Computed values

[r²SCAN] Al₂TiSc [P4/mmm]: Fermi-level density of states = 0.47 per eV per atom
[r²SCAN] Al₂InSr₈ [Immm]: Fermi-level density of states = 0.39 per eV per atom
[r²SCAN] ZrYAs₂ [R-3m]: Fermi-level density of states = 0.44 per eV per atom
[r²SCAN] RuCoSb₆ [C2/m]: Fermi-level density of states = 0.64 per eV per atom
[r²SCAN] Al₅Ag [P-3m1]: Fermi-level density of states = 0.36 per eV per atom
[r²SCAN] FeNbGe [Pnma]: Fermi-level density of states = 0.47 per eV per atom
[r²SCAN] InAu₃La₄ [Pmm2]: Fermi-level density of states = 0.82 per eV per atom
[r²SCAN] In₆Au₂Sr [P4/mmm]: Fermi-level density of states = 0.43 per eV per atom
[r²SCAN] Ga₃PdNb₁₂ [Pmmm]: Fermi-level density of states = 1.29 per eV per atom
[r²SCAN] B2 MgLi [Pm-3m]: Fermi-level density of states = 0.39 per eV per atom
[r²SCAN] NiCoY₂ [P2₁/m]: Fermi-level density of states = 0.53 per eV per atom
[r²SCAN] In₂NiDy [Cmcm]: Fermi-level density of states = 0.42 per eV per atom
[r²SCAN] Al₁₁Ni₄ [P-1]: Fermi-level density of states = 0.30 per eV per atom
[r²SCAN] Zn₁₁NiLa [C2/m]: Fermi-level density of states = 0.35 per eV per atom
[r2SCAN+rVV10] Sr12As5N2 [C2/m]: Fermi-level density of states = 0.22 per eV per atom
[r²SCAN] Al₄IrLaSi₂ [P4/mmm]: Fermi-level density of states = 0.28 per eV per atom
[r²SCAN] IrV₂Nb [P4₂/mmc]: Fermi-level density of states = 0.56 per eV per atom
[r²SCAN] Cu₄HfSc [P4/mmm]: Fermi-level density of states = 0.30 per eV per atom
[r²SCAN] GaFeCu₂ [P4/mmm]: Fermi-level density of states = 0.50 per eV per atom
[r²SCAN] GaMn₃Ti₄ [Pmmm]: Fermi-level density of states = 0.78 per eV per atom
[r²SCAN] Bi₂Au₂Ag [P4/mbm]: Fermi-level density of states = 0.36 per eV per atom
[r²SCAN] Zn₁₁Dy₃ [Immm]: Fermi-level density of states = 0.41 per eV per atom
[r2SCAN+rVV10] GaCa₂SbP [P2₁/m]: Fermi-level density of states = 0.38 per eV per atom
[r²SCAN] Al₂Ir₂La [P4/nmm]: Fermi-level density of states = 0.41 per eV per atom
[r²SCAN] CoSi₄ [I4/mmm]: Fermi-level density of states = 0.22 per eV per atom
[r²SCAN] IrCaN [P4₂/mmc]: Fermi-level density of states = 0.29 per eV per atom
[r²SCAN] CaSc3Ga4 [P4/mmm]: Fermi-level density of states = 0.43 per eV per atom
[r²SCAN] Ga₄Ir₄Ca₃ [I-43m]: Fermi-level density of states = 0.39 per eV per atom
[r²SCAN] Ru2Be3 [P4/mbm]: Fermi-level density of states = 0.074 per eV per atom
[r²SCAN] Ni₂PrSb₂ [P4/nmm]: Fermi-level density of states = 0.41 per eV per atom
[r²SCAN] CrTa₂B₆ [P6/mmm]: Fermi-level density of states = 0.20 per eV per atom
[r²SCAN] MnRh2 [Pnma]: Fermi-level density of states = 0.98 per eV per atom